{"formula": "FeCrTeO6", "sg": "P4_2nm", "case": "temperature: 300 K", "xc": "r²SCAN+U", "frequency below which heat is carried (50%) [cm-1]": 86, "frequency below which heat is carried (90%) [cm-1]": 180}